First-principles data

We ran GW (G0W0 from PBE) on BiSbO4 (space group Cmmm) (at 4 GPa) and found that its calculated band gap is 1.72 eV.